tetragonal BiO$_2$ (space group I4/m) by hybrid DFT (HSE06) => computed band gap 0.0 eV [experiment: BiO2 (monoclinic, C2/c): optical gap 2.0 eV (powder, UV-Vis diffuse reflectance)]